Calculated properties

| Formula | Space group | Case | Theory | Remark | Surface energy per unit area [J/m^2] |
|---|---|---|---|---|---|
| KY2BiAl2Ti2O12 | P1 | (011) surface | r2SCAN | - | 1.08 |
| Al2GaSi3Tc3(0 1 3) slab | #59 | - | r2SCAN | may be polar | 2.13 |
| Ga4Te11Zn9(0 1 0) slab | #25 | - | r2SCAN+rVV10 | - | 0.43 |
| AlBi2Cs3(1 1 -1) slab | #14 | - | r2SCAN+rVV10 | perhaps lowered by a distortion | 0.27 |
| AgCdRbTe2(0 0 1) slab | #62 | - | r2SCAN+rVV10 | - | 0.35 |
| BNb6Ta2(0 2 1) slab | #63 | - | r2SCAN | - | 2.66 |
| Ag2Li4Te3(01-12) slab | #164 | - | r2SCAN+D4 | - | 0.36 |
| As4CdHgMg2Zn2(1 0 3) slab | #110 | - | r2SCAN | - | 0.58 |
| CuHfSi(1 0 1) slab | #62 | - | PBEsol | - | 2.23 |
| CaHgO2(1 1 0) slab | #63 | - | r2SCAN | - | 0.74 |
| Co2FeSi6(1 5 0) slab | #63 | treated as non-magnetic | r2SCAN | - | 1.67 |
| AsGeSe(0 0 1) slab | #52 | - | r2SCAN+D4 | - | 0.13 |
| MgNi3O7(0001) slab | #167 | treated as non-magnetic | r2SCAN | - | 0.32 |
| TiW7(1 0 2) slab | #123 | - | r2SCAN | - | 3.67 |
| Ge3Pt4Sb2Te3(1 0 0) slab | #1 | - | r2SCAN+rVV10 | - | 0.90 |
| La2MgO6Si(02-21) slab | #148 | - | r2SCAN | - | 1.46 |
| Ni5Si3(1 2 0) slab | #38 | treated as non-magnetic | r2SCAN | - | 1.49 |
| BaMo2Na2O8(3 0 -1) slab | #15 | - | r2SCAN | perhaps lowered by a distortion | 0.33 |
| STe3(11-20) slab | #152 | - | r2SCAN+rVV10 | - | 0.26 |
| F7HfMnRb(1 0 0) slab | #63 | - | r2SCAN+U | - | 0.44 |
| La2MgO4(1 0 0) slab | #55 | - | r2SCAN | may be polar | 1.64 |
| Sc3In3Te4I4 | R3m | (10-14) surface | r2SCAN+rVV10 | perhaps lowered by a distortion | 0.29 |
| La4O15TiV4(0 0 1) slab | #15 | - | r2SCAN | perhaps lowered by a distortion | 1.33 |
| S3Sn2Th2Y(1 0 3) slab | #139 | - | r2SCAN+rVV10 | - | 1.04 |